[BEEF-vdW] Mg2Zr2PdPt3 (Imm2): enthalpy of formation = -0.84 eV per atom
[HSE06] WRu2Zn intermetallic (P4/mmm, no. 123) (remark: doubtful: it includes the strain energy of another functional's geometry): enthalpy of formation = -0.18 eV per atom
[r2SCAN+SOC] Zr3Ti5N8 (R-3m) (remark: doubtful: it includes the strain energy of another functional's geometry): enthalpy of formation = -1.90 eV per atom
[HSE06] zirconium manganese boride (ZrMn2B2) (I4/mmm, no. 139) (remark: doubtful: it includes the strain energy of another functional's geometry): enthalpy of formation = -0.17 eV per atom
[SOGGA] CuSn4 intermetallic (Ccce, no. 68): enthalpy of formation = -0.08 eV per atom
[OFR2] barium iridium nickel silicide (BaIrNiSi2) (I-4m2, no. 119) (remark: doubtful: it includes the strain energy of another functional's geometry): enthalpy of formation = -0.66 eV per atom
[PET-OMat-S (machine-learned potential)] Hf4InC2Sb (P-6m2): enthalpy of formation = -0.75 eV per atom
[SevenNet-0 (machine-learned potential)] sodium aluminum lead oxide (NaAlPb2O6) (R3, no. 146): enthalpy of formation = -1.52 eV per atom
[HSE06] HfSiSe4 (I41/a): enthalpy of formation = -0.75 eV per atom
[MS-PBEl] mercury thallium sulfide (HgTl4S2) (P-1, no. 2) (remark: doubtful: it includes the strain energy of another functional's geometry): enthalpy of formation = -0.22 eV per atom
[PBEsol] Zr3TiCo2Ni2Ge4 (Pm): enthalpy of formation = -0.78 eV per atom
[PBEsol] AsCuK2PRb3 (R3m, no. 160): enthalpy of formation = -0.28 eV per atom
[HSE06] Ca3Bi3As2PS3 (Cm): enthalpy of formation = -0.98 eV per atom
[SevenNet-l3i5 (machine-learned potential)] Al4GaP2Sb3 (Cm, no. 8): enthalpy of formation = -0.31 eV per atom
[PBEsol] In2Ga3As3Sb2 (Cm): enthalpy of formation = -0.17 eV per atom
[r2SCAN] SrIn2Bi intermetallic (Pmmn, no. 59): enthalpy of formation = -0.43 eV per atom